First-principles data

crystal, space group, case, theory, ionization energy [eV]
TaInZn2N4, Pmn21, "(010)-oriented surface, outermost layer Zn2N2, subsurface InTaN, from the bulk band edges", HSE06 hybrid DFT, 6.4
Ba2MgUO6, Fm-3m, "(100) surface, ending in half a plane of Ba2O2 over MgUO4, from the bulk band edges", HSE06 hybrid DFT, 4.9
Zn2CaF6, P-31m, "(10-10)-oriented surface, outermost layer 2 F, subsurface Zn, from the bulk band edges", r2SCAN meta-GGA, 8.0
CdAg2SiTe2Se2, C2, "(100)-oriented surface, outermost layer a half-occupied layer of Ag, subsurface Te, from the bulk band edges", HSE06 hybrid DFT, 5.2
BaCuPO4F, P212121, "(001)-oriented surface, outermost layer BaO, subsurface O, from the bulk band edges", HSE06 hybrid DFT, 6.1
GaPO4, C2221, "(011)-oriented surface, outermost layer 2 O, subsurface O, from the bulk band edges", r2SCAN meta-GGA, 9.4
InZn2AgTe4, I-42m, "(110)-oriented surface, outermost layer AgInTe2, subsurface Zn2Te2, from the bulk band edges", r2SCAN+rVV10, 5.2
Ni(OH)2, P-3m1, "(0001) surface, ending in H over O, from the bulk band edges", HSE06 hybrid DFT, 4.2